Computed values

Compound	Symmetry	System	Theory	Remark	Result
C	Fd-3m	Ge on C's site next to interstitial C, charge -1, spin 1/2, about Cs symmetry, nucleus: C with 4 C at 1.38 to 1.55 Å, 1.38 Å from the atom with the most spin	DD-PBE0 on HSE06 geometries	-	isotropic ¹³C hyperfine coupling a -22.3 MHz; axial ¹³C hyperfine coupling b (A∥ = a + 2b) -1.73 MHz; net spin on the atom (in its Voronoi cell) 0.005 electrons
amorphous indium gallium zinc oxide with an atomic ratio of In:Ga:Zn = 2:3:1	-	O atom (bonded to 1 In, 1 Ga and 1 Zn; 3.43 Å from the defect) at an O vacancy holding two H (charge 0; as two H on metals; the missing O was bonded to 2 In and 1 Ga; nearest metals Ga at 1.8 Å, In at 2.1 Å, In at 2.5 Å, Ga at 3.0 Å and Zn at 3.0 Å)	r²SCAN	not checked against measurements; a learned potential made the glass; with the core hole its sign may differ	initial-state O 1s binding-energy shift (relative to its element's mean in the defect-free film) -0.23 eV; initial-state O 1s binding-energy shift (relative to the same atom without the defect) -0.17 eV